Calculated properties

| Formula | Space group | System | Functional | Remark | Surface energy σ [J/m²] |
|---|---|---|---|---|---|
| cubic Fe₄Co₃Ni(100) surface | Im3̄m | - | r2SCAN | - | 2.70 |
| triclinic Al₂Ge₂O₇(011) surface | P1̄ | - | r2SCAN | - | 1.24 |
| hexagonal LaHg₂(112̄3) surface | P6₃/mmc | - | r2SCAN | - | 0.77 |
| orthorhombic NiSO₄ (nickel sulphate) | Cmcm | (111) surface | r2SCAN+U | - | 0.71 |
| NaNdF4 | P3 | (10-10) surface | r2SCAN | - | 0.78 |
| orthorhombic LiTaNb₂N₄(301) surface | Pmma | - | r2SCAN | - | 2.35 |
| monoclinic InSn₃Sb(311̄) surface | C2/m | - | r2SCAN+rVV10 | perhaps lowered by a distortion | 0.67 |
| Ti6Mo2Ge | R-3 | (11-23) surface | r2SCAN | - | 1.94 |
| trigonal MgZnScAlS₅(0001) surface | P3m1 | - | r2SCAN+rVV10 | - | 0.19 |
| ThCo3 | Cmcm | (110) surface | r2SCAN | perhaps lowered by a distortion | 1.31 |
| rhombohedral Mg₃MoO₆(0001) surface | R3 | - | r2SCAN | - | 0.97 |
| tetragonal LaTiBi(001) surface | P4/nmm | - | r2SCAN | - | 0.71 |